Simulation summary

Task: estimate the EAM (force field) result for Mo3 Ti1 (R-3m, No. 166).
Answer: volume per atom 16.0 A^3/atom

Q: What does PBE give for MoIrSiGe (Pmm2) (at 3 GPa)?
A: The volume per atom is 14.1 A^3/atom.

Q: What does LDA give for Ge1 O8 Sc4 (C2/m, No. 12)?
A: The volume per atom is 11.4 A^3/atom.

Task: estimate the PET-MAD-S 1.6+D3(BJ) (machine-learned potential) result for Ag2 Ga1 In1 Se4 (I-4, No. 82).
Answer: volume per atom 25.9 A^3/atom

Task: estimate the PBEsol result for Eu2 Ir1 O6 Sr1 (Fm-3m, No. 225).
Answer: volume per atom 14.6 A^3/atom

Task: estimate the PBE result for MgCu2-type SrPt2.
Answer: volume per atom 20.4 A^3/atom

Task: estimate the PBE result for Hf1 O6 Sn1 Sr2 (P4/mmm, No. 123).
Answer: volume per atom 14.0 A^3/atom

Q: What does PET-OMat-S (machine-learned potential) give for Cd2 Cs1 F6 Rb1 (Fm-3m, No. 225) (ε_[111] = -2%, uniaxial)?
A: The volume per atom is 18.5 A^3/atom.